Simulation summary

When LaAl₃B₄O₁₂ (space group R32, rhombohedral) (temperature: 600, mass of: Al, mass: 55.9) is calculated with Boltzmann equation in r2SCAN+U, with Al's mass set to 55.9, the interband tunnelling share of the lattice thermal conductivity at 600 K (Boltzmann equation, r²SCAN+U, modified mass for one element) is 18.10 %, the four-phonon scattering fraction for heat-carrying phonons at 600 K (BTE, r2SCAN+U, one element's mass changed) is 16.7 %, the phonon mean free path at 50% cumulative lattice thermal conductivity at 600 K (BTE, r2SCAN+U, one element's mass changed) is 9.3 nm, the κ_L along a at 600 K (r2SCAN+U BTE, one element's mass changed) is 4.35 W/(m·K), the κ_ph along b (600 K, Peierls–Boltzmann equation, r²SCAN+U, mass substitution on one element) is 4.35 W/(m·K) and the lattice thermal conductivity along the c axis at 600 K (BTE, r2SCAN+U, one element's mass altered) is 3.97 W/(m·K).